First-principles data

At the PBEsol (partly with r2SCAN force constants) + T-matrix and Boltzmann transport level, Cr on Al's site in alpha-Al2O3 in R-3c (charge -1, 4 unpaired electrons, no free-carrier scattering, 1e20 defects/cm³, averaged over directions) (remark: the same calculation in r2SCAN missed its lab check on dopants that give free carriers; the defect's scattering is probably a little low; leaves out scattering by the defect's spin or reorientation; sensitive to a small gap between the defect's levels) shows a κ_lat at 300 K with boundary scattering (L = 20 nm) of 10.8 W m-1 K-1, a κ_lat at 300 K with boundary scattering (L = 100 nm) of 16.8 W m-1 K-1 and a κ_lat at 300 K with boundary scattering (L = 1000 nm) of 24.3 W m-1 K-1.

At the PBEsol (partly with r2SCAN force constants) + T-matrix and Boltzmann transport level, the point defect Au_Si in zinc-blende GeSi (ordered host, 1×10²⁰ defects per cm³ in charge state +1, excluding free-carrier scattering) (remark: the same calculation in r2SCAN missed its lab check on dopants that give free carriers; rough, as its electronic state depends on the k-points; the real, disordered material conducts heat much less well; the force constants are rough) shows a kL (T = 200 K) of 22.0 W m-1 K-1, a kL (T = 400 K) of 16.1 W m-1 K-1 and a kL (T = 600 K) of 13.1 W m-1 K-1.